When tetragonal Mn4Fe2GeSi [P-4m2] is calculated with DFT-r2SCAN (remark: doubtful), the enthalpy of formation is -0.14 eV/atom.